Task: estimate the r2SCAN result for monoclinic Ga₃Al₂BAsSb₅ (Cm) (remark: doubtful: it includes the strain energy of another functional's geometry).
Answer: excess enthalpy over a mechanical mixture of P1 Ga₃Al₃AsSb₅ and P1 Ga₃B₃AsSb₅ 15.34 meV per atom